{"compound": "4H-SiC", "system": "Al_Si–Ge_Si, 4H polytype, charge 0, spin 1/2, on the hexagonal site of Si and the hexagonal site of Si, about C1 symmetry, nucleus: Si with 4 C at 1.87 to 1.90 Å, 1.87 Å from the atom with the most spin", "method": "r2SCAN on HSE06 geometries", "remark": "probably depends on the cell's size; rough, as it's sensitive to the k-mesh; the isotropic part lacks core polarization", "isotropic hyperfine interaction with the ²⁹Si nucleus [MHz]": 12.9, "silicon-29 dipolar hyperfine coupling constant (A∥ − A_iso)/2 [MHz]": -2.05}
{"compound": "c-Si", "system": "As_Si–Se_Si, charge 0, spin 1/2, about C3v symmetry, nucleus: Si with 4 Si at 2.36 Å, 5.81 Å from the atom with the most spin, mean of 6 alike", "method": "r2SCAN on HSE06 geometries", "remark": "probably depends on the cell's size; the isotropic part lacks core polarization", "isotropic hyperfine interaction with the ²⁹Si nucleus [MHz]": -19.5, "silicon-29 dipolar hyperfine coupling constant (A∥ − A_iso)/2 [MHz]": -0.51}